Computed values

## lone H ad-atom on Cu(110)
RPBE results
remark: the same calculation in r2SCAN+rVV10 missed its lab check on barriers
hopping diffusion barrier E_hop along the lowest-barrier direction: 0.158 eV

## individual Ru ad-atom on Ru(0001) whose topmost layer has one in four atoms replaced by Pb
RPBE results
remark: not checked against measurements; the adatom is metastable, as it's lower once it enters or rearranges the surface; the added element's arrangement is assumed
hopping diffusion barrier E_hop along the lowest-barrier direction: 1.139 eV
E_exch, barrier for swapping with a top-layer atom: 1.289 eV